ωB97M-V//r2SCAN+rVV10 run on amorphous SiO2 with 4.1 OH per nm², etch step (*O)2Si(OH)2 + HF(g) → (*O)SiF(OH)2 + *OH (HF breaking the Si-O back bond, with a neighbouring group of the surface as the proton's relay), at a site where one Si atom starts bonded to O at 1.60, O at 1.63, O at 1.64, O at 1.64 Å, 1.45 nm² cell (remark: r2SCAN+rVV10 missed its lab check on barriers; one patch of a glass that a learned potential made; one site of one small amorphous model; the surface is metastable, as it has a lower form) finished: E(TS) − E(adsorbed state) = 2.16 eV
HSE06-D3(BJ)//r2SCAN+rVV10 run on H/Ge(110) surface, H-covered everywhere but the reaction site, reaction Br* + H* → HBr(g) (recombinative desorption) at two top atoms that face each other across a trough (Ge-Br and Ge-H), 1.36 nm² cell (remark: r2SCAN+rVV10 missed its lab check on barriers; no saddle was found) finished: Ea = 2.68 eV, max(Ej − Ei) over all states i and later states j of the reaction path, including the desorbed state = 2.68 eV